DFT results

formula & space group & system & functional & electron mobility μ_n in the solar cell [cm²/Vs] & hole mobility μ_p in the solar cell [cm²/Vs] \\
\hline
SnInCuSe4 & I-4 & - & AMSET (on r2SCAN's bands) & 676.1 & 45.0 \\
HgMgSi2P4 & I-4 & - & AMSET (on r2SCAN's bands) & 208.5 & 55.2 \\
AlIn3P4 & P-43m & - & AMSET (on r2SCAN's bands) & 1136.9 & 75.9 \\
Rb2Ge2S5 & C2/c & - & AMSET (on r2SCAN's bands) & 5.3 & 0.8 \\
Sb8Se3S9 & P-1 & - & AMSET (on r2SCAN's bands) & 37.3 & 8.4 \\
Sr5Bi2Te2S6 & P-3m1 & light: sun, lifetime: 1, gap: G0W0, bands: semilocal & AMSET (on r2SCAN's bands) & 106.0 & 16.3 \\
LaSiTe3 & P21/c & light: 520, lifetime: 1, gap: G0W0, bands: semilocal & AMSET (on r2SCAN's bands) & 12.9 & 27.9 \\
Tl2GeS3 & P-1 & - & AMSET (on r2SCAN's bands) & 19.5 & 8.4 \\
AlInSeS2 & Cmc21 & - & AMSET (on r2SCAN's bands) & 76.8 & 14.1 \\
ZnCd2Se3 & Cmc21 & light: lamp, lifetime: 1, gap: HSE06, bands: semilocal & AMSET (on r2SCAN's bands) & 448.4 & 20.3 \\
PtNa2S2 & Cmc21 & light: 405, lifetime: 1, gap: G0W0, bands: semilocal & AMSET (on r2SCAN's bands) & 15.8 & 3.6 \\
TaBiBa2O6 & C2/m & - & AMSET (on r2SCAN's bands) & 63.7 & 79.0 \\
Al2Sm2SrO7 & I4/mmm & - & AMSET (on r2SCAN's bands) & 43.1 & 13.3 \\
In2Ba3O6 & I4/mmm & light: lamp, lifetime: 1, gap: G0W0, bands: semilocal & AMSET (on r2SCAN's bands) & 37.0 & 9.0 \\
La5O2NS4 & C2/m & - & AMSET (on r2SCAN's bands) & 5.1 & 3.9 \\
Cu3PSe3S & Cm & - & AMSET (on r2SCAN's bands) & 463.5 & 143.5 \\
BiGeTe3 & R-3 & light: 638, lifetime: 1, gap: HSE06, bands: semilocal & AMSET (on r2SCAN's bands) & 1407.1 & 175.8 \\
GaYTe3 & Cmc21 & - & AMSET (on r2SCAN's bands) & 97.2 & 72.7 \\
Ag2ZnSnTe4 & I-4 & light: sun, lifetime: 1, gap: HSE06, bands: hse06 & AMSET (on HSE06's bands) & 1723.2 & 173.8 \\
K2ZnSiTe4 & I-42m & - & AMSET (on r2SCAN's bands) & 50.7 & 13.0 \\
GeAsSe & Pnna & - & AMSET (on r2SCAN's bands) & 73.5 & 9.6 \\
Er2O2Se (erbium oxyselenide) & P-3m1 & - & AMSET (on r2SCAN's bands) & 38.2 & 34.4 \\
AlGa3P4 & I-42m & - & AMSET (on r2SCAN's bands) & 422.5 & 215.4 \\
Sn3KAs3 & Pnma & - & AMSET (on r2SCAN's bands) & 177.0 & 82.7 \\
Ag2Ga2Se3S & C2 & - & AMSET (on r2SCAN's bands) & 469.2 & 42.3 \\
GaMgAgSe3 & C2221 & light: 520, lifetime: 1, gap: HSE06, bands: semilocal & AMSET (on r2SCAN's bands) & 367.3 & 13.6 \\
SnAs2S6 & R3 & - & AMSET (on r2SCAN's bands) & 86.2 & 5.1 \\
AgZn2GaS4 & I-4 & light: lamp, lifetime: 1, gap: HSE06, bands: semilocal & AMSET (on r2SCAN's bands) & 301.9 & 36.1 \\
Cd2Si2AsP3 & C2 & - & AMSET (on r2SCAN's bands) & 278.6 & 282.7 \\